When D019 Ti3In [P63/mmc] is calculated with N12-SX, the electronic density of states near the Fermi level (within about 0.4 eV) is 0.690 states/eV per atom. When a neutral Au vacancy (14-fold site) in Mg2Au4CuSn [R-3m] (32-atom cell) is calculated with AM05, the electronic density of states near the Fermi level (within about 0.4 eV) is 0.286 states/eV per atom. When Hf6TiC5N2 [Cm, monoclinic] is calculated with TM, the electronic density of states near the Fermi level (within about 0.4 eV) is 0.191 states/eV per atom. We ran SOGGA on Al substituting for Ni in L10 NiPt [P4/mmm] (1 in 16) and found that its electronic density of states near the Fermi level (within about 0.4 eV) is 1.459 states/eV per atom, its spin polarization P close to the Fermi level is -35.15 %, its total spin moment ms of the cell is 15.05 Bohr magnetons and its maximum local spin moment is 0.712 Bohr magnetons.